First-principles data

InAs (F-43m) with N on 6.25% of the As sites (1.1×10²¹ cm⁻³), periodic array of neutral dopants, at the undoped r2SCAN+rVV10 lattice, no spin-orbit coupling / r²SCAN (remark: the same calculation in HSE06 missed its lab check; the doped cell's gap is inverted; the doped cell is a semimetal) / computed doped-minus-undoped band gap difference using the host-like band edges: -0.443 eV
3C-SiC (F-43m) with Mg on 3.12% of the C sites (1.5×10²¹ cm⁻³), periodic array of neutral dopants, at the undoped r2SCAN lattice, site symmetry 3m, no spin-orbit coupling / TASK on r²SCAN geometries (remark: not checked against measurements; another form is close in energy, and other methods may prefer it; other states lie between the host-like edges) / computed doped-minus-undoped band gap difference using the host-like band edges: 0.205 eV
cubic SiC (3C, F-43m) with 3.12% of the silicon atoms replaced by vanadium (1.5×10²¹ cm⁻³), periodic array of neutral dopants, at the undoped r2SCAN lattice, site symmetry -42m, no spin-orbit coupling / LAK on r²SCAN geometries (remark: not checked against measurements; another form is close in energy, and other methods may prefer it; other states lie between the host-like edges) / computed doped-minus-undoped band gap difference using the host-like band edges: 0.077 eV
Ta-doped cubic SrTiO3 (Pm-3m) with 12.5% of the Ti sites substituted (2.1×10²¹ cm⁻³), periodic array of neutral dopants, at the undoped r2SCAN lattice, no spin-orbit coupling / HSE06 on r²SCAN geometries (remark: this method missed its lab check; forms that distort the whole host were lower) / computed doped-minus-undoped band gap difference using the host-like band edges: 0.181 eV
heavily doped Ge (Fd-3m) with V substituting for 1.56% of the host atoms (6.8×10²⁰ cm⁻³), periodic array of neutral dopants, at the undoped r2SCAN lattice, no spin-orbit coupling, conduction band edge taken at L / r²SCAN (remark: the same calculation in HSE06 missed its lab check; the band edge that is followed isn't the host's outermost in this method) / computed doped-minus-undoped band gap difference using the host-like band edges: 0.195 eV
AlSb (space group F-43m) doped with 5.4×10²⁰ cm⁻³ C occupying 3.12% of the Al sublattice, periodic array of neutral dopants, at the undoped r2SCAN+rVV10 lattice, no spin-orbit coupling / LAK on r²SCAN geometries (remark: not checked against measurements) / computed doped-minus-undoped band gap difference using the host-like band edges: -0.022 eV
R3m InGaZnO4 with Ge substituted for 4% of the Ga atoms (4.9×10²⁰ cm⁻³), crystal with Ga and Zn in separate layers, periodic array of neutral dopants, at the undoped r2SCAN lattice, no spin-orbit coupling / LAK on r²SCAN geometries (remark: the same calculation in HSE06 missed its lab check) / computed doped-minus-undoped band gap difference using the host-like band edges: -0.037 eV
Zn2SnO4 (P4122) with Mo on 25% of the Sn sites (3.1×10²¹ cm⁻³), periodic array of neutral dopants, at the undoped r2SCAN lattice, no spin-orbit coupling / TASK on r²SCAN geometries (remark: not checked against measurements; other states lie between the host-like edges) / computed doped-minus-undoped band gap difference using the host-like band edges: 0.343 eV
InP (space group F-43m) doped with 6.1×10²⁰ cm⁻³ Ca occupying 3.12% of the In sublattice, periodic array of neutral dopants, at the undoped r2SCAN+rVV10 lattice, no spin-orbit coupling / HSE06 on r²SCAN geometries (remark: this method missed its lab check) / computed doped-minus-undoped band gap difference using the host-like band edges: 0.046 eV
wurtzite CdSe (P6₃mc) in which Ga replaces 6.25% of the Cd atoms, a dopant density of 1.1×10²¹ cm⁻³, periodic array of neutral dopants, at the undoped r2SCAN+rVV10 lattice, no spin-orbit coupling / r²SCAN (remark: the same calculation in HSE06 missed its lab check) / computed doped-minus-undoped band gap difference using the host-like band edges: -0.229 eV
GaP (F-43m) with 6.25% of the P atoms replaced by Si (1.5×10²¹ cm⁻³), periodic array of neutral dopants, at the undoped r2SCAN lattice, no spin-orbit coupling / HSE06 on r²SCAN geometries (remark: this method missed its lab check) / computed doped-minus-undoped band gap difference using the host-like band edges: -0.230 eV
F-substituted rutile GeO2 (P42/mnm) ([F] = 1.5×10²¹ cm⁻³, 2.08% of O sites), periodic array of neutral dopants, at the undoped r2SCAN lattice, no spin-orbit coupling / HSE06 on r²SCAN geometries (remark: this method missed its lab check) / computed doped-minus-undoped band gap difference using the host-like band edges: -0.197 eV